Calculated properties

| Formula | System | Functional | Remark | Result |
|---|---|---|---|---|
| bare Cu(111) surface | reaction Si(NCO)4 → Si(NCO)3* + NCO* at a full inhibitor layer of butanethiol (bound by BuSH → C4H9S* + ½ H2; 6.1 per nm²), 1.48 nm² periodic slab, gas held at 10 Pa | transition-state theory on r2SCAN+rVV10 | not checked against measurements; from a constrained structure, not a true saddle; includes a rearrangement of the surface; the final products' energy is unknown; the inhibitors move aside, over an unknown barrier; with estimated vibrations | log10 of the net rate per site in s⁻¹, ignoring competing reactions (150 °C) -66.6; log10 of the net rate per site in s⁻¹, ignoring competing reactions (250 °C) -54.3; log10 of the net rate per site in s⁻¹, ignoring competing reactions (350 °C) -45.9 |
| wz-CoO(0001) with 5.7 bridging OH nm⁻², as a model of the native oxide on cobalt | reaction Ru(tmm)(CO)3 → Ru(tmm)(CO)2* + CO (Ru(tmm)(CO)3 = tricarbonyl(trimethylenemethane)ruthenium) at a full inhibitor layer of aniline (bound by aniline + OH* → C6H6N* + H2O; 3.6 per nm²), less one molecule per cell,, 1.40 nm² periodic slab, gas held at 10 Pa | transition-state theory on r2SCAN+rVV10 | not checked against measurements; from a constrained structure, not a true saddle; other bonds change too; with estimated vibrations | log10 of the net rate per site in s⁻¹, ignoring competing reactions (150 °C) -10.1; log10 of the net rate per site in s⁻¹, ignoring competing reactions (250 °C) -8.3; log10 of the net rate per site in s⁻¹, ignoring competing reactions (350 °C) -7.0 |
| amorphous HfO2 with 6.7 OH per nm² | reaction O-H* + InMe3 → O-InMe2* + CH4 (InMe3 = trimethylindium) at a full inhibitor layer of (dimethylamino)trimethylsilane (bound by SiMe3(NMe2) + H* → SiC3H9* + C2H7N; 2.5 per nm²), less one molecule per cell,, 1.19 nm² cell, gas at 10 Pa | transition-state theory on ωB97M-V//r2SCAN+rVV10 | not checked against measurements; one patch of a glass that a learned potential made; with estimated vibrations | log10 of the net rate per site in s⁻¹, ignoring competing reactions (150 °C) 0.3; log10 of the net rate per site in s⁻¹, ignoring competing reactions (250 °C) -0.1; log10 of the net rate per site in s⁻¹, ignoring competing reactions (350 °C) -0.5 |
| amorphous SiO2 with an OH density of 4.1 nm⁻² and an adsorbed O-Ru(cymene)(chd·H)* left by O-H* + Ru(cymene)(chd) | reaction Ru(cymene)(chd·H)* + H2 → RuH(cymene)* + chd·H2, 1.45 nm² periodic slab, gas held at 10 Pa | transition-state theory on rev-vdW-DF2//r2SCAN+rVV10 | not checked against measurements; a higher saddle may lie on the way; a lower path may exist; a structure isn't fully relaxed; one patch of a glass that a learned potential made; the precursor's own reaction is doubtful; the slab has a lower form; with estimated vibrations | log10 of the net rate per site in s⁻¹, ignoring competing reactions (150 °C) -12.0; log10 of the net rate per site in s⁻¹, ignoring competing reactions (250 °C) -9.1; log10 of the net rate per site in s⁻¹, ignoring competing reactions (350 °C) -7.2; log10 of the net rate per site in s⁻¹, ignoring competing reactions (450 °C) -5.8 |